Task: estimate the PBEsol ΔSCF on r²SCAN+rVV10 geometries result for a surface Hf atom (bonded to 6 O, and to O of the adsorbate; 1.8 Å below the adsorbate-free surface's top heavy atom; one of 2 alike) beside reacted hexafluoroacetylacetone (enol) (split into C5HF6O2 (on Hf) and H (on O)) on hydroxylated monoclinic HfO2 (-111) facet with 2.3 terminal OH and 2.3 μ-OH groups per nm² (θ = 0.76 nm⁻²) (remark: its lab check passed, but had no case like this; other products may be lower; less sure for a transition metal in a compound).
Answer: Hf 4f7/2 core-level shift with respect to the substrate line 0.14 eV

Q: What does r²SCAN ΔSCF on r²SCAN+rVV10 geometries give for a Hf atom (in C8H14HfNO; bonded to O, N and 5 C, and to O of the surface) of the adsorbed product of the step O-Hf(C5H5)(NMe2)2* + MeOH → O-Hf(C5H5)(NMe2)(OMe)* + HNMe2 (earlier: HfCp(NMe2)3 binds at O-H and loses NMe2 as HNMe2) on (101) face of alpha-cristobalite SiO2 carrying 4.9 hydroxyls per square nanometre as single silanols (θ = 0.61 nm⁻²) (remark: not checked against measurements; the product may have lower forms; less sure for a transition metal in a compound)?
A: The Hf 4f7/2 XPS chemical shift relative to hafnium bonded to 3 N and 5 C in gaseous cyclopentadienyl tris(dimethylamino)hafnium is 1.10 eV, the initial-state part of the Hf 4f7/2 shift (relative to Hf bonded to 3 N and 5 C in gaseous HfCp(NMe2)3) is 1.37 eV and the final-state (screening) part of the Hf 4f7/2 shift (relative to Hf bonded to 3 N and 5 C in gaseous HfCp(NMe2)3) is -0.27 eV.